HP-clinoenstatite magnesium metasilicate (at 300 K) was studied in r²SCAN, where its median mean free path of heat carriers equals 35 nm, its median group velocity of heat-carrying phonons equals 4.9 km s⁻¹ and its τ_median of heat-conducting phonons equals 6.8 ps.

RbPrTe4 (P4/nbm) was studied in r2SCAN+rVV10, where its vibrational Helmholtz free energy at 50 K equals 15 meV atom⁻¹, its vibrational Helmholtz free energy at 100 K equals 7 meV atom⁻¹, its vibrational Helmholtz free energy at 200 K equals -26 meV atom⁻¹, its vibrational Helmholtz free energy at 298 K equals -70 meV atom⁻¹, its vibrational Helmholtz free energy at 600 K equals -251 meV atom⁻¹ and its vibrational Helmholtz free energy at 1000 K equals -550 meV atom⁻¹.